[PBEsol] ordered Sn0.25Si0.75 [C2/m, no. 12], Sn_Si^0 (site 2 of 3), 32-atom supercell, Si-rich conditions: energy of formation = -0.35 eV